Simulation summary

alpha-As<sub>2</sub>Se<sub>3</sub>, Al<sub>As</sub> center, Wyckoff position 4e, coordinated by 3 Se at 2.42 Å on average by r²SCAN+rVV10 with HSE06 band edges (remark: a further charge may be stable; a charge may not be stable) => highest stable charge state 0.00 e
non-crystalline InGaZnO<sub>4</sub> with 6.9 surface OH groups per square nanometer, reaction [C4H9S]* + MoO2Cl2 → Cl* + [C4H9S]MoO2Cl at a full inhibitor layer of butanethiol (bound by BuSH + OH* → C4H9S* + H2O; 5.2 per nm²), less one molecule per cell,, 1.16 nm² surface unit cell by optB88-vdW//r²SCAN+rVV10 (remark: not checked against measurements; one patch of a glass that a learned potential made; the slab has a lower form) => energy of the adsorbed products relative to the separated reactants -0.80 eV